DFT results

Task: estimate the GGA-PBE result for zinc-blende CdTe [F-43m].
Answer: ΔEf -0.35 eV per atom
In experiments on it, the formation enthalpy is -24.3 kcal/mol (sphalerite).

Q: What does PW91 give for CuScO2 (copper scandium oxide) [P-6m2, No. 187] (remark: doubtful: it includes the strain energy of another functional's geometry)?
A: The ΔEf is -2.21 eV per atom.

Task: estimate the optB88-vdW result for YPd4B [P6/mmm, No. 191] (remark: doubtful: it includes the strain energy of another functional's geometry).
Answer: ΔEf -0.61 eV per atom

Task: estimate the MACE-MPA-0 (machine-learned potential) result for TiO2 (titanium dioxide) [Fd-3m, No. 227].
Answer: ΔEf -3.16 eV per atom
In the lab, TiO2 (phase not stated) shows a formation enthalpy of -944.7 kJ/mol (298 K).